Calculated properties

1. In-Sn compound In$_7$Sn$_2$ (space group P$\bar{3}$1m): r2SCAN+SOC (remark: doubtful) average DOS within approximately ±0.2 eV of the Fermi level 0.442 states/eV per atom
2. Sr2InTaO6 (space group Fm-3m): PET-OMat-S (machine-learned potential) (remark: without LO-TO splitting) top zone-centre optical mode 840 cm^-1